First-principles data

formula  symmetry  system  theory  remark  result
Ti2Pd2Ag  P4/mbm  (100) surface, 3.7 Å film  r2SCAN  -  surface energy γ 1.72 J m-2
Rb₂HfF₆  P3̄m1, #164  Cs_Rb, substituted fraction x = 1/6  WC  doubtful: it includes the strain energy of another functional's geometry  energy of substitution -0.07 eV
(100) AcZnAsO surface  P4/nmm, #129  t_film = 8.3 Å  HSE06  -  surface energy γ 0.83 J m-2
2H-TaS₂  -  Cl_S, substituted fraction x = 1/16  HSE06+D3(BJ)  doubtful: the cells may differ in a second way, such as a distortion that only some of them made, so their differences needn't come from the stated change  energy of substitution -0.70 eV